Task: estimate the r²SCAN+rVV10 result for the reaction O-[C6H11]* + MoO2Cl2 → O-MoOCl2(O[C6H11])* at a full inhibitor layer of 3-hexyne (bound by hexyne + H* → C6H11*; 2.8 per nm²) on (0001) surface of wurtzite CoO bearing 5.7 bridging OH groups per square nanometre, representing cobalt native oxide (1.40 nm² of surface per supercell) (remark: an unconfirmed saddle; its electronic state is in doubt).
Answer: reacting C-O distance at the transition state (shorter of two) 1.35 Å, reacting C-O distance at the transition state (longer of two) 1.93 Å and reacting Mo-O distance at the transition state 1.92 Å